First-principles data

compound & symmetry & method & excess enthalpy over a mechanical mixture of P4/mmm Sc$_3$Ir$_2$Sn and P4/mmm Sc$_3$Co$_2$Sn [meV atom⁻¹] & isotropic Poisson ratio (VRH) & longitudinal acoustic velocity (polycrystalline average) [km/s] & speed of sound (shear waves, polycrystal) [km/s] & Debye temperature Θ$_D$ from the average sound velocity [K] \\
\hline
tetragonal CoIr$_3$Sc$_6$Sn$_2$ & I4mm & PBEsol & -3.656 & 0.300 & 4.460 & 2.384 & 302.2 \\